Simulation summary

According to a dielectric-dependent hybrid+SOC, the BaHf0.25Ti0.75O3/Ba0.5Pb0.5Zr0.75Ge0.25O3 heterojunction, strained to BaHf0.25Ti0.75O3 (001) (remark: this method failed a lab check: barrier for electrons) has a conduction band offset of the second layer with respect to the first layer of 1.58 eV.

At the r2SCAN+rVV10 level, a SrHCl(001)/InSe(0001) (P63/mmc) junction shows a work of separation of 0.178 J/m^2, a minimum atom–atom distance between film and substrate of 3.41 Å and an interfacial dipole of -0.0809 eV.